Calculated properties

crystal & system & method & remark & dissociation energy at 0 K [eV] \\
\hline
gas-phase dissociation CoCp(C2Me2)(CO)⁻ (rearranged) → Co(C2Me2)(CO)⁻ + Cp & C2Me2: 2-butyne & ωB97M-V//ωB97X-D3(BJ) & not checked against measurements; the double hybrid and the other functionals disagree; a ground state's spin is unsure & 3.27 \\
the gas-phase dissociation Ti(NMe2)(OH)⁺ → Ti(OH) + NMe2⁺ (rearranged) & - & ωB97M-V//ωB97X-D3(BJ) & not checked against measurements; a ground state's spin is unsure & 3.17 \\
gas-phase dissociation ScH(NMe2)2⁺ → Sc(NMe2)2 + H⁺ & - & ωB97M-V//ωB97X-D3(BJ) & not checked against measurements & 9.30 \\
the gas-phase dissociation RhCp(CO)(thf)⁻ (in loosely held pieces) → Rh(CO)(thf) + Cp⁻ & thf: tetrahydrofuran & ωB97M-V//ωB97X-D3(BJ) & not checked against measurements & 1.89 \\
the gas-phase dissociation Sb(OH)(OiPr)2⁻ → Sb(OiPr)2 + OH⁻ & - & ωB97M-V//ωB97X-D3(BJ) & not checked against measurements & 2.49 \\
gas-phase dissociation LaH(NEtMe)2⁺ → LaH(NEtMe) + NEtMe⁺ (rearranged) & - & ωB97M-V//ωB97X-D3(BJ) & not checked against measurements & 2.04 \\
the gas-phase dissociation MgCl(NEtMe)⁻ → Mg(NEtMe) + Cl⁻ & - & ωB97M-V//ωB97X-D3(BJ) & not checked against measurements & 1.93 \\
gas-phase dissociation InMe(SMe)⁺ → InMe + SMe⁺ (rearranged) & - & ωB97M-V//ωB97X-D3(BJ) & not checked against measurements & 3.09 \\
the gas-phase dissociation Ge(OH)(iPr-amd)⁺ → Ge(OH) + iPr-amd⁺ (rearranged) & iPr-amd: N,N'-diisopropylacetamidinato & ωB97M-V//ωB97X-D3(BJ) & not checked against measurements & 1.88 \\
gas-phase dissociation SbH2(NEt2)⁻ → SbH(NEt2)⁻ + H & - & ωB97M-V//ωB97X-D3(BJ) & not checked against measurements; the ion is at best metastable & 1.25 \\
gas-phase dissociation Cr(CO)5(CNMe)⁺ → Cr(CO)4(CNMe)⁺ + CO & CNMe: methyl isocyanide & ωB97M-V//ωB97X-D3(BJ) & not checked against measurements; far from the other functionals; the double hybrid and the other functionals disagree; a ground state's spin is unsure & 1.22 \\
gas-phase dissociation Bi(NMe2)2⁺ → Bi(NMe2) + NMe2⁺ (rearranged) & - & ωB97M-V//ωB97X-D3(BJ) & not checked against measurements; a ground state's spin is unsure & 0.98 \\
the gas-phase dissociation HfCp(NMe2)⁺ (rearranged) → HfCp + NMe2⁺ (rearranged) & - & ωB97M-V//ωB97X-D3(BJ) & not checked against measurements & 4.07 \\
gas-phase dissociation Nb(iPr)F4⁺ → NbF4⁺ + iPr & - & ωB97M-V//ωB97X-D3(BJ) & not checked against measurements & 1.32 \\
gas-phase dissociation Hf(OMe)3(OSiMe3)⁻ → Hf(OMe)3 + OSiMe3⁻ & - & ωB97M-V//ωB97X-D3(BJ) & not checked against measurements; the ion is at best metastable & 2.46 \\
gas-phase dissociation ScH(tBu)2⁻ (rearranged) → ScH(tBu) + tBu⁻ & - & ωB97M-V//ωB97X-D3(BJ) & not checked against measurements & 3.17 \\